Relaxed structures from a DFT study of an adlayer of Cp on Si/Ti-terminated C54-TiSi2(131) (axes a < b < c)

They can include metastable forms and reference structures, such as a clean host or a free molecule. Learned potentials proposed many of the starting structures, and made any amorphous part.

A slab (C20H20Si80Ti40), relaxed in rev-vdW-DF2 with the first 60 atoms held:
160
Lattice="15.1954 0 0 -5.8496 12.1247 0 0 0 27.5" pbc="T T F"
Si 11.738 0.119 6.04
Si 14.413 0.924 6
Ti 1.853 1.734 6.02
Si 4.489 2.544 6.04
Si 7.165 3.349 6
Ti 9.801 4.159 6.02
Si 12.437 4.969 6.04
Si -0.084 5.774 6
Ti 2.553 6.584 6.02
Si 5.189 7.394 6.04
Si 7.864 8.199 6
Ti 10.5 9.009 6.02
Si -2.059 9.819 6.04
Si 0.616 10.623 6
Ti 3.252 11.434 6.02
Si 3.791 0.17 6.575
Ti 6.427 0.98 6.595
Si 9.063 1.79 6.615
Si 11.738 2.595 6.575
Ti -0.821 3.405 6.595
Si 1.815 4.215 6.615
Si 4.49 5.019 6.575
Ti 7.126 5.83 6.595
Si 9.763 6.64 6.615
Si -2.758 7.444 6.575
Ti -0.122 8.255 6.595
Si 2.514 9.065 6.615
Si 5.189 9.869 6.575
Ti 7.826 10.679 6.595
Si -4.734 11.49 6.615
Si 10.264 0.332 8.302
Ti 12.9 1.142 8.322
Si 0.341 1.952 8.342
Si 3.016 2.757 8.302
Ti 5.652 3.567 8.322
Si 8.288 4.377 8.342
Si 10.963 5.181 8.302
Ti -1.596 5.992 8.322
Si 1.04 6.802 8.342
Si 3.715 7.606 8.302
Ti 6.351 8.417 8.322
Si 8.988 9.227 8.342
Si -3.533 10.031 8.302
Ti -0.897 10.842 8.322
Si 1.74 11.652 8.342
Ti 2.279 0.388 8.898
Si 4.915 1.198 8.918
Si 7.59 2.002 8.878
Ti 10.226 2.812 8.898
Si 12.862 3.623 8.918
Si 0.342 4.427 8.878
Ti 2.978 5.237 8.898
Si 5.614 6.048 8.918
Si 8.289 6.852 8.878
Ti 10.925 7.662 8.898
Si -1.634 8.473 8.918
Si 1.041 9.277 8.878
Ti 3.677 10.087 8.898
Si 6.313 10.898 8.918
Si 8.988 11.702 8.878
Ti 8.724 0.553 10.645
Si 14.074 2.152 10.643
Si 6.814 4.576 10.64
Si -0.428 7.015 10.633
Si 7.529 9.426 10.632
Si 0.26 11.857 10.612
Si 11.382 1.382 10.675
Ti 1.48 3.002 10.691
Si 4.088 3.801 10.724
Ti 9.424 5.409 10.677
Si 12.048 6.226 10.716
Ti 2.192 7.841 10.653
Si 4.822 8.642 10.671
Ti 10.125 10.263 10.689
Si -2.463 11.069 10.717
Ti 6.083 2.203 11.13
Ti 6.802 7.042 11.135
Si 3.425 1.432 11.195
Si 11.382 3.869 11.231
Ti -1.153 4.64 11.154
Si 4.147 6.29 11.193
Si -3.119 8.713 11.229
Ti -0.457 9.498 11.152
Si 4.851 11.151 11.155
Ti 7.475 11.901 11.188
Si 0.771 0.609 11.326
Si 8.701 3.033 11.273
Si 1.463 5.476 11.301
Si 9.427 7.872 11.31
Si 2.131 10.312 11.253
Si 9.999 1.535 12.825
Si 3.487 8.844 12.835
Ti 5.973 9.658 12.841
Ti 12.535 2.371 12.9
Ti 5.295 4.807 12.875
Ti -1.955 7.22 12.888
Si 0.609 8.025 12.934
Ti -1.248 12.076 12.863
Si 7.175 0.751 12.973
Si -0.097 3.171 12.984
Si 2.755 4.064 12.991
Si 7.872 5.595 13.042
Si 10.688 6.349 12.958
Si 8.572 10.439 13.007
Si -3.79 11.264 12.997
Si 14.418 0.746 13.429
Si 4.669 2.414 13.388
Si 7.165 3.178 13.361
Si -0.049 5.606 13.438
Si 5.437 7.234 13.441
Si 7.858 8.029 13.376
Si -1.822 9.663 13.449
Ti 3.357 11.334 13.406
Si 12.678 4.81 13.481
Si 0.691 10.496 13.461
Si 6.022 12.085 13.518
Ti 1.931 1.684 13.802
Ti 9.845 3.938 13.788
Ti 10.561 8.89 13.779
Ti 2.638 6.645 13.859
H 9.87 1.263 15.578
H 2.646 9.322 15.603
C 9.866 2.346 15.67
H 12.05 2.819 15.73
H 2.808 3.925 15.692
H 9.667 6.674 15.66
C 2.637 8.244 15.733
C 0.998 2.614 15.78
C 2.384 2.938 15.754
C 8.725 3.167 15.846
C 11.018 3.166 15.754
H 0.167 3.315 15.77
H -2.889 7.308 15.772
C 1.47 7.44 15.805
C 10.088 7.658 15.765
H 0.444 7.798 15.761
C -3.732 7.997 15.801
C 0.891 1.208 15.927
C 3.123 1.74 15.904
H 7.698 2.821 15.925
C 3.76 7.411 15.93
H 8.25 8.926 15.91
C 9.333 8.851 15.861
C -3.642 9.409 15.915
C 10.236 9.933 15.943
C 2.207 0.668 15.979
H 4.201 1.658 15.998
C 9.167 4.501 16.029
C 10.591 4.504 15.972
H 4.795 7.737 15.976
H -2.711 9.962 16.003
H -5.253 10.965 16.047
H -0.042 0.668 16.059
H 11.25 5.347 16.144
C 1.879 6.101 16.053
C 3.3 6.084 16.115
H -3.366 11.764 16.142
H 1.209 5.267 16.228
H 8.508 5.336 16.249
H 3.948 5.238 16.329

A slab (C20H20Si80Ti40), relaxed in rev-vdW-DF2 with the first 60 atoms held:
160
Lattice="15.1954 0 0 -5.8496 12.1247 0 0 0 27.5" pbc="T T F"
Si 11.738 0.119 6.04
Si 14.413 0.924 6
Ti 1.853 1.734 6.02
Si 4.489 2.544 6.04
Si 7.165 3.349 6
Ti 9.801 4.159 6.02
Si 12.437 4.969 6.04
Si -0.084 5.774 6
Ti 2.553 6.584 6.02
Si 5.189 7.394 6.04
Si 7.864 8.199 6
Ti 10.5 9.009 6.02
Si -2.059 9.819 6.04
Si 0.616 10.623 6
Ti 3.252 11.434 6.02
Si 3.791 0.17 6.575
Ti 6.427 0.98 6.595
Si 9.063 1.79 6.615
Si 11.738 2.595 6.575
Ti -0.821 3.405 6.595
Si 1.815 4.215 6.615
Si 4.49 5.019 6.575
Ti 7.126 5.83 6.595
Si 9.763 6.64 6.615
Si -2.758 7.444 6.575
Ti -0.122 8.255 6.595
Si 2.514 9.065 6.615
Si 5.189 9.869 6.575
Ti 7.826 10.679 6.595
Si -4.734 11.49 6.615
Si 10.264 0.332 8.302
Ti 12.9 1.142 8.322
Si 0.341 1.952 8.342
Si 3.016 2.757 8.302
Ti 5.652 3.567 8.322
Si 8.288 4.377 8.342
Si 10.963 5.181 8.302
Ti -1.596 5.992 8.322
Si 1.04 6.802 8.342
Si 3.715 7.606 8.302
Ti 6.351 8.417 8.322
Si 8.988 9.227 8.342
Si -3.533 10.031 8.302
Ti -0.897 10.842 8.322
Si 1.74 11.652 8.342
Ti 2.279 0.388 8.898
Si 4.915 1.198 8.918
Si 7.59 2.002 8.878
Ti 10.226 2.812 8.898
Si 12.862 3.623 8.918
Si 0.342 4.427 8.878
Ti 2.978 5.237 8.898
Si 5.614 6.048 8.918
Si 8.289 6.852 8.878
Ti 10.925 7.662 8.898
Si -1.634 8.473 8.918
Si 1.041 9.277 8.878
Ti 3.677 10.087 8.898
Si 6.313 10.898 8.918
Si 8.988 11.702 8.878
Ti 8.726 0.551 10.641
Si 14.069 2.151 10.641
Si 6.811 4.574 10.638
Si -0.422 7.012 10.633
Si 7.536 9.421 10.633
Si 0.261 11.858 10.611
Si 11.381 1.377 10.672
Ti 1.477 3 10.691
Si 4.083 3.8 10.723
Ti 9.424 5.406 10.675
Si 12.048 6.222 10.714
Ti 2.193 7.839 10.654
Si 4.823 8.639 10.673
Ti 10.128 10.261 10.688
Si -2.462 11.069 10.721
Ti 6.078 2.205 11.131
Ti 6.806 7.039 11.141
Si 3.424 1.434 11.206
Si 11.38 3.865 11.229
Ti -1.155 4.64 11.151
Si 4.146 6.286 11.193
Si -3.114 8.707 11.216
Ti -0.451 9.496 11.154
Si 4.853 11.144 11.157
Ti 7.475 11.895 11.188
Si 0.766 0.608 11.329
Si 8.695 3.032 11.269
Si 1.466 5.473 11.304
Si 9.433 7.868 11.31
Si 2.134 10.311 11.254
Si 9.993 1.532 12.809
Si 3.49 8.838 12.841
Ti 5.984 9.645 12.843
Ti 12.521 2.364 12.902
Ti 5.293 4.802 12.873
Ti -1.948 7.218 12.88
Si 0.616 8.022 12.935
Ti -1.246 12.075 12.869
Si 7.172 0.755 12.968
Si -0.113 3.169 12.982
Si 2.755 4.053 12.993
Si 7.878 5.583 13.042
Si 10.694 6.338 12.966
Si 8.583 10.429 13.007
Si -3.797 11.268 12.999
Si 14.401 0.734 13.429
Si 4.672 2.398 13.417
Si 7.157 3.174 13.365
Si -0.051 5.599 13.444
Si 5.44 7.234 13.437
Si 7.88 8.025 13.384
Si -1.832 9.673 13.42
Ti 3.352 11.33 13.408
Si 12.679 4.804 13.483
Si 0.706 10.501 13.46
Si 6.008 12.07 13.509
Ti 1.915 1.688 13.813
Ti 9.863 3.933 13.787
Ti 10.576 8.867 13.776
Ti 2.628 6.628 13.857
H 9.312 1.319 15.528
H 11.835 2.29 15.611
H 3.33 9.178 15.621
C 9.597 2.36 15.656
C 10.917 2.874 15.695
H 1.495 4.075 15.704
C 2.984 8.153 15.72
H 0.755 8.364 15.695
C 1.679 3.019 15.8
H 10.861 6.495 15.78
C 10.727 7.561 15.793
C 1.629 7.722 15.756
C 9.491 8.255 15.847
C -3.424 8.508 15.837
C 0.675 2.029 15.851
H -0.397 2.208 15.852
C 2.938 2.378 15.886
H 3.911 2.863 15.916
C 8.698 3.431 15.888
H 8.505 7.805 15.932
H -2.363 8.282 15.887
C 9.771 9.643 15.879
C -4.006 9.8 15.866
H -3.445 10.718 15.947
C 1.311 0.769 15.954
C 2.715 0.98 15.968
H 7.619 3.349 15.99
C 10.832 4.265 15.962
C 1.625 6.329 16.025
C 3.809 7.028 15.967
H 9.017 10.421 15.961
H -5.06 11.955 16.044
H 3.498 0.23 16.055
C 9.459 4.613 16.07
H 11.697 4.903 16.118
C 2.977 5.894 16.131
H 4.89 7.038 16.072
H 0.73 5.74 16.202
H 9.045 5.586 16.313
H 3.324 4.899 16.381

A slab (C20H20Si80Ti40), relaxed in rev-vdW-DF2 with the first 60 atoms held:
160
Lattice="15.1954 0 0 -5.8496 12.1247 0 0 0 27.5" pbc="T T F"
Si 11.738 0.119 6.04
Si 14.413 0.924 6
Ti 1.853 1.734 6.02
Si 4.489 2.544 6.04
Si 7.165 3.349 6
Ti 9.801 4.159 6.02
Si 12.437 4.969 6.04
Si -0.084 5.774 6
Ti 2.553 6.584 6.02
Si 5.189 7.394 6.04
Si 7.864 8.199 6
Ti 10.5 9.009 6.02
Si -2.059 9.819 6.04
Si 0.616 10.623 6
Ti 3.252 11.434 6.02
Si 3.791 0.17 6.575
Ti 6.427 0.98 6.595
Si 9.063 1.79 6.615
Si 11.738 2.595 6.575
Ti -0.821 3.405 6.595
Si 1.815 4.215 6.615
Si 4.49 5.019 6.575
Ti 7.126 5.83 6.595
Si 9.763 6.64 6.615
Si -2.758 7.444 6.575
Ti -0.122 8.255 6.595
Si 2.514 9.065 6.615
Si 5.189 9.869 6.575
Ti 7.826 10.679 6.595
Si -4.734 11.49 6.615
Si 10.264 0.332 8.302
Ti 12.9 1.142 8.322
Si 0.341 1.952 8.342
Si 3.016 2.757 8.302
Ti 5.652 3.567 8.322
Si 8.288 4.377 8.342
Si 10.963 5.181 8.302
Ti -1.596 5.992 8.322
Si 1.04 6.802 8.342
Si 3.715 7.606 8.302
Ti 6.351 8.417 8.322
Si 8.988 9.227 8.342
Si -3.533 10.031 8.302
Ti -0.897 10.842 8.322
Si 1.74 11.652 8.342
Ti 2.279 0.388 8.898
Si 4.915 1.198 8.918
Si 7.59 2.002 8.878
Ti 10.226 2.812 8.898
Si 12.862 3.623 8.918
Si 0.342 4.427 8.878
Ti 2.978 5.237 8.898
Si 5.614 6.048 8.918
Si 8.289 6.852 8.878
Ti 10.925 7.662 8.898
Si -1.634 8.473 8.918
Si 1.041 9.277 8.878
Ti 3.677 10.087 8.898
Si 6.313 10.898 8.918
Si 8.988 11.702 8.878
Ti 8.726 0.553 10.642
Si 14.068 2.152 10.641
Si 6.81 4.575 10.639
Si -0.422 7.014 10.633
Si 7.535 9.422 10.633
Si 0.261 11.86 10.612
Si 11.38 1.378 10.673
Ti 1.477 3.002 10.691
Si 4.082 3.801 10.723
Ti 9.424 5.407 10.676
Si 12.047 6.223 10.714
Ti 2.193 7.84 10.654
Si 4.824 8.64 10.673
Ti 10.128 10.263 10.688
Si -2.461 11.071 10.721
Ti 6.077 2.206 11.132
Ti -1.155 4.642 11.149
Ti 6.806 7.04 11.141
Si 3.423 1.436 11.208
Si 11.38 3.867 11.229
Si 4.145 6.288 11.194
Si -3.115 8.709 11.215
Ti -0.451 9.498 11.152
Si 4.853 11.146 11.157
Ti 7.474 11.896 11.187
Si 0.765 0.609 11.327
Si 8.695 3.033 11.269
Si 1.466 5.474 11.302
Si 9.433 7.87 11.31
Si 2.134 10.312 11.254
Si 9.991 1.536 12.812
Si 3.491 8.839 12.84
Ti 5.984 9.646 12.843
Ti 12.52 2.366 12.902
Ti 5.292 4.803 12.874
Ti -1.949 7.22 12.878
Si 0.614 8.025 12.934
Ti -1.246 12.078 12.869
Si 7.171 0.757 12.969
Si -0.118 3.173 12.979
Si 2.754 4.056 12.993
Si 7.875 5.585 13.041
Si 10.695 6.342 12.967
Si 8.582 10.43 13.005
Si -3.798 11.274 12.999
Si 14.401 0.735 13.426
Si 4.671 2.399 13.421
Si 7.157 3.176 13.365
Si -0.05 5.603 13.442
Si 5.441 7.235 13.439
Si 7.88 8.026 13.385
Si -1.832 9.677 13.416
Ti 3.352 11.332 13.407
Si 12.682 4.805 13.482
Si 0.705 10.503 13.459
Si 6.008 12.071 13.51
Ti 1.906 1.694 13.814
Ti 9.862 3.941 13.786
Ti 10.581 8.873 13.775
Ti 2.625 6.633 13.858
H 9.268 1.351 15.536
H 11.81 2.276 15.614
H 3.324 9.19 15.615
C 9.574 2.387 15.663
C 10.902 2.877 15.697
H 1.492 4.097 15.685
C 2.979 8.165 15.716
H 0.75 8.376 15.69
C 0.657 2.058 15.844
H -0.414 2.246 15.839
C 1.668 3.041 15.791
H 10.918 6.518 15.794
C 10.761 7.581 15.798
C 1.624 7.734 15.753
C 9.51 8.251 15.847
C -3.411 8.55 15.84
C 2.922 2.392 15.888
H 3.898 2.87 15.918
C 8.695 3.476 15.89
H 8.533 7.782 15.931
H -2.345 8.347 15.895
C 9.762 9.645 15.872
C -4.019 9.83 15.86
H -3.478 10.759 15.935
C 1.282 0.794 15.959
C 2.688 0.996 15.978
H 7.614 3.415 15.991
C 10.843 4.27 15.958
C 1.621 6.342 16.026
C 3.804 7.041 15.968
H 8.994 10.409 15.95
H 3.466 0.243 16.074
C 9.477 4.644 16.066
H 11.719 4.896 16.109
C 2.972 5.908 16.136
H 4.885 7.052 16.073
H -5.097 11.985 16.055
H 0.725 5.754 16.205
H 9.082 5.625 16.304
H 3.319 4.914 16.388

A slab (C20H20Si80Ti40), relaxed in rev-vdW-DF2 with the first 60 atoms held:
160
Lattice="15.1954 0 0 -5.8496 12.1247 0 0 0 27.5" pbc="T T F"
Si 11.738 0.119 6.04
Si 14.413 0.924 6
Ti 1.853 1.734 6.02
Si 4.489 2.544 6.04
Si 7.165 3.349 6
Ti 9.801 4.159 6.02
Si 12.437 4.969 6.04
Si -0.084 5.774 6
Ti 2.553 6.584 6.02
Si 5.189 7.394 6.04
Si 7.864 8.199 6
Ti 10.5 9.009 6.02
Si -2.059 9.819 6.04
Si 0.616 10.623 6
Ti 3.252 11.434 6.02
Si 3.791 0.17 6.575
Ti 6.427 0.98 6.595
Si 9.063 1.79 6.615
Si 11.738 2.595 6.575
Ti -0.821 3.405 6.595
Si 1.815 4.215 6.615
Si 4.49 5.019 6.575
Ti 7.126 5.83 6.595
Si 9.763 6.64 6.615
Si -2.758 7.444 6.575
Ti -0.122 8.255 6.595
Si 2.514 9.065 6.615
Si 5.189 9.869 6.575
Ti 7.826 10.679 6.595
Si -4.734 11.49 6.615
Si 10.264 0.332 8.302
Ti 12.9 1.142 8.322
Si 0.341 1.952 8.342
Si 3.016 2.757 8.302
Ti 5.652 3.567 8.322
Si 8.288 4.377 8.342
Si 10.963 5.181 8.302
Ti -1.596 5.992 8.322
Si 1.04 6.802 8.342
Si 3.715 7.606 8.302
Ti 6.351 8.417 8.322
Si 8.988 9.227 8.342
Si -3.533 10.031 8.302
Ti -0.897 10.842 8.322
Si 1.74 11.652 8.342
Ti 2.279 0.388 8.898
Si 4.915 1.198 8.918
Si 7.59 2.002 8.878
Ti 10.226 2.812 8.898
Si 12.862 3.623 8.918
Si 0.342 4.427 8.878
Ti 2.978 5.237 8.898
Si 5.614 6.048 8.918
Si 8.289 6.852 8.878
Ti 10.925 7.662 8.898
Si -1.634 8.473 8.918
Si 1.041 9.277 8.878
Ti 3.677 10.087 8.898
Si 6.313 10.898 8.918
Si 8.988 11.702 8.878
Si 11.417 1.365 10.611
Si 14.083 2.153 10.626
Si 6.793 4.571 10.609
Si -0.432 7.006 10.636
Si 7.52 9.422 10.639
Si 0.247 11.852 10.578
Ti 8.729 0.543 10.653
Ti 1.474 2.998 10.685
Si 4.081 3.789 10.737
Ti 9.419 5.403 10.655
Si 12.058 6.228 10.695
Ti 2.186 7.843 10.673
Si 4.805 8.649 10.706
Ti 10.122 10.259 10.682
Si -2.468 11.069 10.723
Ti 6.793 7.04 11.146
Si 3.412 1.436 11.219
Ti 6.104 2.196 11.238
Si 11.391 3.875 11.178
Ti -1.177 4.632 11.182
Si 4.13 6.287 11.197
Si -3.12 8.707 11.219
Ti -0.462 9.491 11.173
Si 4.857 11.148 11.191
Ti 7.496 11.892 11.166
Si 0.779 0.602 11.308
Si 8.677 3.031 11.279
Si 1.457 5.467 11.308
Si 9.415 7.875 11.287
Si 2.13 10.312 11.271
Si 10.116 1.529 12.67
Ti 12.537 2.371 12.844
Si 7.137 0.615 12.924
Ti 5.264 4.833 12.88
Si 10.685 6.342 12.883
Ti -1.966 7.213 12.894
Si 3.474 8.905 12.917
Ti 5.996 9.66 12.87
Ti -1.258 12.064 12.867
Si -0.089 3.179 12.993
Si 2.714 4.049 13.019
Si 7.885 5.629 13.046
Si 0.613 8.011 12.954
Si 8.583 10.445 13.036
Si -3.822 11.23 13.005
Si 7.204 3.32 13.347
Si 14.426 0.749 13.39
Si 4.573 2.411 13.428
Si 5.418 7.264 13.43
Si 7.888 8.048 13.365
Ti 9.878 3.949 13.496
Si 12.588 4.798 13.534
Si -0.08 5.593 13.452
Si -1.875 9.667 13.451
Si 0.636 10.443 13.486
Ti 3.357 11.46 13.52
Si 6.137 12.072 13.549
Ti 1.892 1.649 13.819
Ti 2.624 6.615 13.846
Ti 10.549 8.798 13.792
C 7.893 1.024 14.894
C 8.063 2.563 14.961
H 6.949 0.678 15.347
C 9.519 2.761 15.385
C 9.122 0.468 15.527
H 7.403 2.984 15.746
H 10.652 6.198 15.654
C 10.603 7.282 15.718
H 0.783 8.329 15.728
H 3.385 9.067 15.688
C 9.995 1.517 15.843
C 1.638 7.66 15.772
H -2.433 7.848 15.81
C 3.007 8.051 15.754
C 9.424 8.062 15.841
C -3.478 8.152 15.805
H 3.563 0.144 15.932
C 1.356 0.559 15.884
C 2.741 0.858 15.914
C 0.639 1.781 15.879
H -0.442 1.892 15.896
C 2.876 2.27 15.927
C 1.577 2.837 15.895
H 9.843 3.692 15.888
H 1.325 3.886 15.897
H 8.412 7.676 15.914
H -4.946 11.707 15.868
H 3.817 2.81 15.981
C 1.591 6.258 15.989
C 3.796 6.892 15.965
C 9.808 9.421 15.981
C -3.964 9.479 15.957
H 3.319 11.613 16.023
H 0.678 5.689 16.136
C 2.927 5.779 16.083
H 4.876 6.863 16.072
H 9.11 10.237 16.143
H -3.341 10.354 16.105
H 3.242 4.766 16.296
H 10.943 1.384 16.368

A slab (C25H25Si80Ti40), relaxed in rev-vdW-DF2 with the first 60 atoms held:
170
Lattice="15.1954 0 0 -5.8496 12.1247 0 0 0 27.5" pbc="T T F"
Si 11.738 0.119 6.04
Si 14.413 0.924 6
Ti 1.853 1.734 6.02
Si 4.489 2.544 6.04
Si 7.165 3.349 6
Ti 9.801 4.159 6.02
Si 12.437 4.969 6.04
Si -0.084 5.774 6
Ti 2.553 6.584 6.02
Si 5.189 7.394 6.04
Si 7.864 8.199 6
Ti 10.5 9.009 6.02
Si -2.059 9.819 6.04
Si 0.616 10.623 6
Ti 3.252 11.434 6.02
Si 3.791 0.17 6.575
Ti 6.427 0.98 6.595
Si 9.063 1.79 6.615
Si 11.738 2.595 6.575
Ti -0.821 3.405 6.595
Si 1.815 4.215 6.615
Si 4.49 5.019 6.575
Ti 7.126 5.83 6.595
Si 9.763 6.64 6.615
Si -2.758 7.444 6.575
Ti -0.122 8.255 6.595
Si 2.514 9.065 6.615
Si 5.189 9.869 6.575
Ti 7.826 10.679 6.595
Si -4.734 11.49 6.615
Si 10.264 0.332 8.302
Ti 12.9 1.142 8.322
Si 0.341 1.952 8.342
Si 3.016 2.757 8.302
Ti 5.652 3.567 8.322
Si 8.288 4.377 8.342
Si 10.963 5.181 8.302
Ti -1.596 5.992 8.322
Si 1.04 6.802 8.342
Si 3.715 7.606 8.302
Ti 6.351 8.417 8.322
Si 8.988 9.227 8.342
Si -3.533 10.031 8.302
Ti -0.897 10.842 8.322
Si 1.74 11.652 8.342
Ti 2.279 0.388 8.898
Si 4.915 1.198 8.918
Si 7.59 2.002 8.878
Ti 10.226 2.812 8.898
Si 12.862 3.623 8.918
Si 0.342 4.427 8.878
Ti 2.978 5.237 8.898
Si 5.614 6.048 8.918
Si 8.289 6.852 8.878
Ti 10.925 7.662 8.898
Si -1.634 8.473 8.918
Si 1.041 9.277 8.878
Ti 3.677 10.087 8.898
Si 6.313 10.898 8.918
Si 8.988 11.702 8.878
Si 14.085 2.147 10.626
Si 6.804 4.582 10.634
Si -0.435 7.002 10.64
Si 7.519 9.437 10.645
Ti 10.154 10.251 10.649
Si 0.279 11.857 10.606
Ti 8.74 0.553 10.665
Si 11.367 1.375 10.709
Ti 1.489 2.997 10.666
Si 4.082 3.8 10.723
Ti 9.411 5.409 10.662
Si 12.047 6.227 10.703
Ti 2.179 7.838 10.654
Si 4.808 8.634 10.69
Si -2.436 11.063 10.693
Ti 6.079 2.197 11.128
Ti 6.792 7.052 11.123
Ti -0.439 9.499 11.119
Si 3.436 1.432 11.182
Si 11.366 3.871 11.246
Ti -1.187 4.628 11.178
Si 4.135 6.292 11.198
Si -3.105 8.705 11.204
Si 4.824 11.089 11.163
Si 0.807 0.596 11.28
Si 8.706 3.034 11.25
Si 1.452 5.468 11.302
Si 9.415 7.881 11.29
Si 2.143 10.306 11.271
Ti 7.482 11.896 11.261
Ti -1.23 12.089 12.846
Si 9.912 1.595 12.942
Ti 12.584 2.404 12.86
Ti 5.27 4.798 12.867
Si 10.659 6.32 12.896
Ti -2.005 7.223 12.918
Si 0.568 8.05 12.923
Si 3.442 8.814 12.857
Si 8.688 10.406 12.938
Si 7.189 0.728 12.961
Si -0.055 3.208 12.981
Si 2.735 4.031 12.969
Si 7.805 5.626 13.02
Ti 5.971 9.682 12.969
Si -3.767 11.253 12.953
Si 14.56 0.822 13.303
Si 7.152 3.175 13.295
Si 7.898 8.022 13.334
Si 11.752 0.105 13.444
Si 4.668 2.413 13.405
Si -0.078 5.623 13.389
Si 5.403 7.199 13.434
Si -1.782 9.688 13.378
Si 0.685 10.498 13.465
Ti 3.37 11.302 13.521
Si 12.617 4.794 13.578
Ti 10.649 8.879 13.724
Ti 1.927 1.645 13.785
Ti 2.498 6.589 13.846
Ti 9.661 3.997 13.886
H 10.293 6.465 15.431
H 7.843 10.649 15.406
C 6.769 10.81 15.442
H -2.424 7.446 15.511
C 6.137 12.12 15.527
H 8.616 1.636 15.627
C 10.538 7.489 15.617
C -3.35 8.022 15.594
H 2.016 9.117 15.634
C 5.789 9.823 15.583
H 6.002 8.765 15.69
C 1.016 2.524 15.788
C 9.016 2.625 15.811
C 2.414 2.807 15.784
H 0.198 3.239 15.788
H 2.882 3.774 15.758
C 1.164 7.096 15.845
H 0.099 7.305 15.794
C 2.194 8.058 15.779
C -3.457 9.415 15.836
C 4.526 10.473 15.786
C 4.726 11.854 15.801
C 2.163 0.541 15.916
H 12.521 0.86 15.919
C 0.865 1.117 15.878
C 3.113 1.583 15.891
H 11.245 2.387 15.948
H 7.119 3.8 15.884
C 8.206 3.779 15.905
C 3.43 7.384 15.925
C 9.623 8.535 15.875
H -2.601 10.078 15.922
H -0.077 0.588 15.988
H 4.187 1.463 15.981
C 10.369 3.024 15.955
C 1.757 5.825 16.03
H 4.412 7.83 15.972
H 8.548 8.431 16.004
C 10.366 9.732 16.002
H -3.446 11.628 16.038
H 9.86 0.463 16.145
C 10.391 4.429 16.137
C 9.046 4.894 16.1
C 3.166 6.001 16.074
H 3.603 9.979 16.072
H 1.205 4.909 16.175
H 3.929 5.246 16.244
H 9.95 10.702 16.244
H 11.286 5.012 16.332
H 8.682 5.902 16.263
